Calculated properties

rev-vdW-DF2 predicts that CH$_3$C(CH)N on the θ-CuAl$_2$(101) surface terminated by Al and Cu (remark: the surface itself rearranges) has a d(C_ads–Al_surf), shortest of 1.97 Å, a d(C_ads–Cu_surf), shortest of 2.20 Å, a d(N_ads–Al_surf), shortest of 1.96 Å, a maximum C-H bond length within the adsorbate of 1.11 Å, a largest C-C bond length inside the adsorbate of 1.50 Å and an intramolecular C–N bond length of the adsorbed species of 1.43 Å.